First-principles data

We ran r2SCAN-L on W2RuAg (space group P4/mmm) and found that its formation energy is 0.47 eV/atom.
When NiIn5 (space group Pmma) is calculated with HSE06 (remark: doubtful: it includes the strain energy of another functional's geometry), the formation energy is -0.09 eV/atom.